Simulation summary

With BEEF-vdW on rev-vdW-DF2 geometries, we obtain for an ordered monolayer of the phosphonic acid C2H7O3P (R-PO(OH)2 → RPO3H* + H*, R = ethyl, H* on a surface anion) on clean rutile SnO$_2$(110) (molecular coverage 4.66 nm⁻², 2 per periodic cell) (remark: this kind of calculation missed its lab check; sensitive to the slab's thickness; such changes were mostly too negative; not every molecule is bonded to the surface) a change in work function after coating, taken as the vacuum-level step with band bending neglected of -1.94 eV.
Calculations on an ordered monolayer of the phosphonic acid C11H26NO3P (R-PO(OH)2 → RPO3H* + ½ H2, R = 11-aminoundecyl) on unmodified nickel (111) (molecular coverage 4.81 nm⁻², 1 per periodic cell) with optB88-vdW on rev-vdW-DF2 geometries (remark: this kind of calculation missed its lab check; such changes were mostly too negative; noisy by about 0.05 eV) yield an overlayer-induced change in work function ΔW of -1.83 eV.
With optB88-vdW on rev-vdW-DF2 geometries, we obtain for an ordered monolayer of the amine C8H19N (R-NH2 → RNH2*, R = octyl) on unmodified titanium (0001) (molecular coverage 5.39 nm⁻², 2 per periodic cell) (remark: this kind of calculation missed its lab check; r2SCAN+rVV10's magnetism here may be an artefact; such changes were mostly too negative; noisy by about 0.05 eV; without spin, though the layer may be magnetic; its size may be too small, as electrons may leak into the layer) an overlayer-induced change in work function ΔW of -2.92 eV.
With rev-vdW-DF2, we obtain for an ordered monolayer of the alcohol C18H38O (R-OH → RO* + ½ H2, R = octadecyl) on unmodified tantalum (110) (molecular coverage 5.21 nm⁻², 2 per periodic cell) (remark: this kind of calculation missed its lab check; such changes were mostly too negative) an overlayer-induced change in work function ΔW of -2.53 eV.
With r2SCAN+rVV10 on rev-vdW-DF2 geometries, we obtain for an ordered monolayer of the thiol C6H5F9S (R-SH → RS* + H*, R = 1H,1H,2H,2H-perfluorohexyl, H* on a surface anion) on clean anatase TiO$_2$(101) surface (molecular coverage 3.45 nm⁻², 2 per periodic cell) (remark: this kind of calculation missed its lab check; such changes were mostly too negative; protons moved, so the layer isn't quite the equation's product) a change in work function after coating, taken as the vacuum-level step with band bending neglected of -0.56 eV.
Calculations on an ordered monolayer of the alcohol C18H38O (R-OH → RO* + ½ H2, R = octadecyl) on unmodified gold (111) (molecular coverage 3.92 nm⁻², 2 per periodic cell) with optB88-vdW on rev-vdW-DF2 geometries (remark: this kind of calculation missed its lab check; such changes were mostly too negative; noisy by about 0.05 eV; without the herringbone reconstruction) yield an overlayer-induced change in work function ΔW of -0.78 eV.
With rev-vdW-DF2, we obtain for an ordered monolayer of the carboxylic acid C8H8O2 (R-COOH → RCOO* + ½ H2, R = benzyl) on unmodified copper (111) (molecular coverage 4.55 nm⁻², 2 per periodic cell) (remark: this kind of calculation missed its lab check; such changes were mostly too negative) an overlayer-induced change in work function ΔW of -0.82 eV.
Calculations on an ordered monolayer of the thiol C4H10S (R-SH → RS* + ½ H2, R = butyl) on bare CoSi2(111), ending in a Si-Co-Si trilayer (molecular coverage 3.28 nm⁻², 2 per periodic cell) with r2SCAN+rVV10 on rev-vdW-DF2 geometries (remark: this kind of calculation missed its lab check; such changes were mostly too negative) yield an overlayer-induced change in work function ΔW of -1.62 eV.
With rev-vdW-DF2, we obtain for an ordered monolayer of the thiol C4H10S (R-SH → RS* + ½ H2, R = butyl) on bare TiC(100) (4.29 molecules per nm², 2 per cell) (remark: this kind of calculation missed its lab check; such changes were mostly too negative) an overlayer-induced change in work function ΔW of -2.02 eV.
With rev-vdW-DF2, we obtain for an ordered monolayer of the thiol C12H26S (R-SH → RS* + H*, R = dodecyl, H* on a surface anion) on bare α-Al2O3(1-102) (2.74 molecules per nm², 2 per cell) (remark: this kind of calculation missed its lab check; such changes were mostly too negative) a change in work function after coating, taken as the vacuum-level step with band bending neglected of 0.16 eV.
Calculations on an ordered monolayer of C6H6O (R-OH → RO* + H*, R = phenyl, H* on a surface anion) on bare tetragonal SrTiO3(001), TiO2-ended (molecular coverage 2.2 nm⁻², 2 per periodic cell) with BEEF-vdW on rev-vdW-DF2 geometries (remark: this kind of calculation missed its lab check; such changes were mostly too negative) yield a change in work function after coating, taken as the vacuum-level step with band bending neglected of 0.16 eV.
Calculations on an ordered monolayer of the phosphonic acid C6H7O3P (R-PO(OH)2 → RPO3H* + ½ H2, R = phenyl) on bare WC(0001), ending in W (3.42 molecules per nm², 1 per cell) with optB88-vdW on rev-vdW-DF2 geometries (remark: this kind of calculation missed its lab check; such changes were mostly too negative; noisy by about 0.05 eV) yield an overlayer-induced change in work function ΔW of -2.73 eV.
With rev-vdW-DF2, we obtain for an ordered monolayer of the carboxylic acid C5H10O2 (R-COOH → RCOO* + H*, R = butyl, H* on a surface anion) on pristine RuO$_2$(110) (molecular coverage 2.55 nm⁻², 1 per periodic cell) (remark: this kind of calculation missed its lab check; r2SCAN+rVV10's magnetism here may be an artefact; such changes were mostly too negative; without spin, though the layer may be magnetic) an overlayer-induced change in work function ΔW of -0.99 eV.
With rev-vdW-DF2, we obtain for an ordered monolayer of the thiol C6H6S (R-SH → RS* + ½ H2, R = phenyl) on bare tetragonal W2N(001), of the β-Mo2N type (3.64 molecules per nm², 2 per cell) (remark: this kind of calculation missed its lab check; such changes were mostly too negative; a ring has leant over, and binds through its carbons) an overlayer-induced change in work function ΔW of -1.06 eV.
Calculations on an ordered monolayer of the alcohol C10H5F17O (R-OH → RO* + H*, R = 1H,1H,2H,2H-perfluorodecyl, H* on a surface anion) on bare (-111) surface of the monoclinic polymorph of ZrO$_2$ (molecular coverage 2.25 nm⁻², 1 per periodic cell) with r2SCAN+rVV10 on rev-vdW-DF2 geometries (remark: this kind of calculation missed its lab check; such changes were mostly too negative) yield a change in work function after coating, taken as the vacuum-level step with band bending neglected of -1.00 eV.
With r2SCAN+rVV10 on rev-vdW-DF2 geometries, we obtain for an ordered monolayer of the carboxylic acid C12H25NO2 (R-COOH → RCOO* + H*, R = 11-aminoundecyl, H* on a surface anion) on bare GaN(10-10) (3.04 molecules per nm², 1 per cell) (remark: this kind of calculation missed its lab check; such changes were mostly too negative) a change in work function after coating, taken as the vacuum-level step with band bending neglected of -1.44 eV.